Formula & Case & Functional & Remark & Result \\
\hline
cyclo[C(CH3)(SiI2)CHCHCHCH] adsorbed on Sc/Si-terminated ScSi(010) (axes c < a < b) & - & rev-vdW-DF2 & a pose with a barely broken bond is lower; some starts fell apart, so it may be short-lived & net charge of the adsorbed species by Bader analysis -0.91 e; adsorption-induced work function change at a coverage of one adsorbate per 1.16 nm² 0.31 eV; highest harmonic vibrational frequency of the adsorbate 3122 cm-1 \\
Ni(CH3N(CH3)CHCH(CH3)O)(dmap) adsorbed on Si-terminated NiSi2(111) & dmap: 1-dimethylamino-2-propoxide & rev-vdW-DF2 & - & net charge of the adsorbed species by Bader analysis -1.70 e; adsorption-induced work function change at a coverage of one adsorbate per 1.54 nm² -1.35 eV; highest harmonic vibrational frequency of the adsorbate 3062 cm-1 \\
CH$_{3}$CCH$_{3}$/C49-TiSi$_{2}$(021) (Si-terminated, a < c < b) & - & rev-vdW-DF2 & - & net charge of the adsorbed species by Bader analysis -1.01 e; adsorption-induced work function change at a coverage of one adsorbate per 1.36 nm² -0.16 eV; highest harmonic vibrational frequency of the adsorbate 2983 cm-1 \\
F adatom on clean β-Ga$_{2}$O$_{3}$(010) & adsorbate surface density 0.73 × 10¹⁸ m⁻² & r2SCAN+rVV10 & the gap nearly closes, so it's sensitive to the cell and method; the surface is metastable, as it has a lower form & net charge of the adsorbed species by Bader partitioning -0.75 e; ΔE$_{vac}$ on adsorption 0.22 eV; adsorbate spin magnetic moment from Hirshfeld partitioning (absolute value) 0.00 μB \\
HfF$_{4}$/a-SiO$_{2}$ with 4.1 surface OH groups per nm² & undissociated, 0.69 molecules/nm² & r2SCAN+rVV10 & one small patch, and a learned potential made the glass; the surface is metastable, as it has a lower form & net charge of the adsorbed species by Bader partitioning -0.10 e; ΔE$_{vac}$ on adsorption 1.00 eV \\
Al(dmap)(CH3) adsorbed on Cu(111) & dmap: 1-dimethylamino-2-propoxide & rev-vdW-DF2 & - & net charge of the adsorbed species by Bader analysis 0.49 e; adsorption-induced work function change at a coverage of one adsorbate per 0.9 nm² -1.72 eV; highest harmonic vibrational frequency of the adsorbate 3060 cm-1 \\
CH2C(CH2)CHO adsorbed on Ru(10-11) & - & rev-vdW-DF2 & - & net charge of the adsorbed species by Bader analysis -0.91 e; adsorption-induced work function change at a coverage of one adsorbate per 0.93 nm² -0.58 eV; highest harmonic vibrational frequency of the adsorbate 3056 cm-1 \\
Mo(OH)Cl$_{2}$ adsorbed on the Mo/N-terminated (001) surface of β-Mo$_{2}$N & - & rev-vdW-DF2 & some starts fell apart, so it may be short-lived & net charge of the adsorbed species by Bader analysis -0.97 e; adsorption-induced work function change at a coverage of one adsorbate per 1.08 nm² 0.21 eV; highest harmonic vibrational frequency of the adsorbate 3546 cm-1 \\
HfCl$_{4}$ on Si$_{0.5}$Ge$_{0.5}$(100)-(2×1):Cl, one Cl on every dimer atom & undissociated, 0.82 molecules/nm² & r2SCAN+rVV10 & one random arrangement of the alloy & net charge of the adsorbed species by Bader partitioning 0.00 e; ΔE$_{vac}$ on adsorption 0.18 eV \\
Co(tmeda)Cl adsorbed on Co/Si-terminated CoSi(100) precovered with 15.4 Si per nm² & 1.56 nm² cell, tmeda: tetramethylethylenediamine & rev-vdW-DF2 & the surface itself rearranges; an adsorbed state may be short-lived; the layer is metastable & net charge of the adsorbed species by Bader analysis -0.40 e; change in work function due to adsorption -0.80 eV; highest harmonic vibrational frequency of the adsorbate 3059 cm-1 \\
PCl$_{3}$/Si(100)-(2×1)-Cl (one Cl bonded to each dimer atom) & undissociated, 0.85 molecules/nm² & r2SCAN+rVV10 & - & net charge of the adsorbed species by Bader partitioning 0.00 e; ΔE$_{vac}$ on adsorption 0.23 eV \\
NH/RuAl(110), clean surface & undissociated, 1.00 molecules/nm² & r2SCAN+rVV10 & - & net charge of the adsorbed species by Bader partitioning -1.02 e; adsorbate-induced work function change -0.23 eV; adsorbate spin magnetic moment from Hirshfeld partitioning (absolute value) 0.00 μB \\